DFT-r2SCAN run on Ag2AcScSe4 (P2/m, No. 10) finished: volume = 25.3 Å³/atom
PET-OMat-S (machine-learned potential) run on Ga2AlPSb2 (P3m1, No. 156), [1-100] axis strained uniaxially by -1.5% finished: volume = 26.8 Å³/atom